Calculated properties

When Al₂RhLi (Fm3̄m) (+2% biaxial strain in the (001) plane) is calculated with PET-OMat-S (machine-learned potential), the ΔE vs. the undeformed cell is 3.401 meV/atom and the direction-averaged in-plane stress σ_ip (positive for tension) is 2.115 GPa.

When ZnAu₅Pt₆ (P6̄m2) (+0.8% biaxial strain in the (10-10) plane) is calculated with PET-MAD-S 1.6 (machine-learned potential), the ΔE vs. the undeformed cell is 1.416 meV/atom and the direction-averaged in-plane stress σ_ip (positive for tension) is 1.783 GPa.

We ran DFT-PBEsol on Ti₂SrBaO₆ (P4/mmm) (-1.5% uniaxial strain along [001]) and found that its ΔE vs. the undeformed cell is 2.627 meV/atom and its applied uniaxial stress (σ > 0 for tension) is -4.469 GPa.

When Sn₃SiGe₂ (Imm2) (+2% biaxial strain in the (001) plane) is calculated with DFT (LDA), the ΔE vs. the undeformed cell is 6.388 meV/atom and the direction-averaged in-plane stress σ_ip (positive for tension) is 1.845 GPa.